Computed values

the gas-phase reaction e + ZrHF3 → ZrF3 + H⁺ + 2e was studied in CCSD(T)//ωB97X-D3(BJ) (remark: not checked against measurements), where its E_th (thermochemical, 0 K) equals 16.75 eV. the gas-phase DEA reaction CoCl2 + e⁻ → CoCl⁻ + Cl was studied in r2SCAN-D4//ωB97X-D3(BJ) (remark: not checked against measurements), where its E_th (thermochemical, 0 K) equals 2.77 eV. the gas-phase DI channel e⁻ + TeBr(NH2) → 2e⁻ + Te(NH2)⁺ + Br was studied in PBE0-D3(BJ)//ωB97X-D3(BJ) (remark: not checked against measurements; a ground state's spin is unsure), where its E_th (thermochemical, 0 K) equals 10.45 eV. Within CCSD(T)//ωB97X-D3(BJ), the gas-phase dissociative ionization e⁻ + Ga(NMe3) → Ga + NMe3⁺ + 2 e⁻ (remark: not checked against measurements) is found to have an E_th (thermochemical, 0 K) of 8.32 eV. Within ωB97M-V//ωB97X-D3(BJ), the gas-phase dissociative electron attachment e⁻ + SiMe2Br → SiMeBr + CH3⁻ (remark: not checked against measurements) is found to have an E_th (thermochemical, 0 K) of 2.23 eV. the gas-phase ion-pair formation e⁻ + TiCpCl → TiCl⁺ + Cp⁻ + e⁻ was studied in ωB97M-V//ωB97X-D3(BJ) (remark: not checked against measurements), where its E_th (thermochemical, 0 K) equals 9.73 eV. Within B2GP-PLYP-D3(BJ)//ωB97X-D3(BJ), the gas-phase dissociative ionization e⁻ + ZrCl2(OH)2 → ZrCl(OH)2 + Cl⁺ + 2 e⁻ (remark: not checked against measurements) is found to have an E_th (thermochemical, 0 K) of 17.96 eV. Within r2SCAN-D4//ωB97X-D3(BJ), the gas-phase ion-pair formation e⁻ + SiOBr → SiO⁺ + Br⁻ + e⁻ (remark: not checked against measurements) is found to have an E_th (thermochemical, 0 K) of 9.62 eV. the gas-phase DEA reaction VOF3 + e⁻ → VOF2⁻ + F was studied in ωB97M-V//ωB97X-D3(BJ) (remark: not checked against measurements; unsure, as CCSD(T) disagrees), where its E_th (thermochemical, 0 K) equals 2.48 eV. the gas-phase ion-pair formation e⁻ + SiClI2 → SiClI⁺ + I⁻ + e⁻ was studied in B2GP-PLYP-D3(BJ)//ωB97X-D3(BJ) (remark: not checked against measurements), where its E_th (thermochemical, 0 K) equals 7.62 eV. Within CCSD(T)//ωB97X-D3(BJ), the gas-phase reaction e + BeF2 → BeF + F⁺ + 2e (remark: not checked against measurements) is found to have an E_th (thermochemical, 0 K) of 24.59 eV. Within PBE0-D3(BJ)//ωB97X-D3(BJ), the gas-phase ion-pair formation e⁻ + CrCp → Cr⁺ + Cp⁻ + e⁻ (remark: not checked against measurements) is found to have an E_th (thermochemical, 0 K) of 7.60 eV. electron-attachment-induced OH loss from gas-phase CrO2(OH) giving CrO2⁻ was studied in r2SCAN-D4//ωB97X-D3(BJ) (remark: not checked against measurements; the double hybrid and the other functionals disagree), where its E_th (thermochemical, 0 K) equals 1.87 eV. the gas-phase dissociative ionization e⁻ + AlCl(OEt) → AlCl + OEt⁺ (rearranged) + 2 e⁻ was studied in ωB97M-V//ωB97X-D3(BJ) (remark: not checked against measurements), where its E_th (thermochemical, 0 K) equals 8.84 eV. Within PBE0-D3(BJ)//ωB97X-D3(BJ), the gas-phase ion-pair formation e⁻ + AlH2(SMe) → AlH2⁺ + SMe⁻ + e⁻ (remark: not checked against measurements) is found to have an E_th (thermochemical, 0 K) of 9.28 eV. Within PBE0-D3(BJ)//ωB97X-D3(BJ), the reaction BH2(CF3)(g) + e⁻ → BH(CF3)⁺(g) + H⁻(g) + e⁻ (remark: not checked against measurements) is found to have an E_th (thermochemical, 0 K) of 12.76 eV. Within PBE0-D3(BJ)//ωB97X-D3(BJ), the gas-phase dissociative ionization e⁻ + GaH2(NMe3) → GaH(NMe3)⁺ + H + 2 e⁻ (remark: not checked against measurements) is found to have an E_th (thermochemical, 0 K) of 8.56 eV. Within ωB97M-V//ωB97X-D3(BJ), the gas-phase dissociative electron attachment e⁻ + Nb(vinyl)Cl4 → Nb(vinyl)Cl3⁻ + Cl (remark: not checked against measurements) is found to have an E_th (thermochemical, 0 K) of 0.68 eV. Within r2SCAN-D4//ωB97X-D3(BJ), the gas-phase dissociative ionization e⁻ + TiCpH2 → TiCpH⁺ + H + 2 e⁻ (remark: not checked against measurements) is found to have an E_th (thermochemical, 0 K) of 8.99 eV. Within PBE0-D3(BJ)//ωB97X-D3(BJ), the gas-phase dissociative ionization e⁻ + HfCl3(OH) → HfCl2(OH) + Cl⁺ + 2 e⁻ (remark: not checked against measurements) is found to have an E_th (thermochemical, 0 K) of 18.19 eV. Within B2GP-PLYP-D3(BJ)//ωB97X-D3(BJ), the gas-phase dissociative ionization e⁻ + RhCp(cod) → RhCp + cod⁺ + 2 e⁻ (cod: 1,5-cyclooctadiene) (remark: not checked against measurements) is found to have an E_th (thermochemical, 0 K) of 12.71 eV. Within r2SCAN-D4//ωB97X-D3(BJ), the gas-phase dissociative electron attachment e⁻ + PbBr2 → PbBr⁻ + Br (remark: not checked against measurements) is found to have an E_th (thermochemical, 0 K) of 1.62 eV. the gas-phase DI channel e⁻ + SbCl2(NCO) → 2e⁻ + SbCl(NCO)⁺ + Cl was studied in CCSD(T)//ωB97X-D3(BJ) (remark: not checked against measurements), where its E_th (thermochemical, 0 K) equals 11.50 eV. Within PBE0-D3(BJ)//ωB97X-D3(BJ), the gas-phase dissociative ionization e⁻ + SiEt2Cl → SiEt2 + Cl⁺ + 2 e⁻ (remark: not checked against measurements) is found to have an E_th (thermochemical, 0 K) of 16.96 eV.